Within PBEsol+DMFT at 600 K with no U on the anions, BiMg2FeO6 in R3 (double counting: following, bands: pbesol, kelvin: 600, wavelength: 633) is found to have a gap of the paramagnet in DMFT's optics of 0.6 eV, a reflectance at 633 nm by DMFT of 16 %, an absorption coefficient at 633 nm by DMFT of 2.1 per μm, a photon energy at which an insulator's absorption reaches 5 per μm by DMFT of 2.2 eV and a solar absorptance of an insulator's 200 nm film by DMFT of 48 %.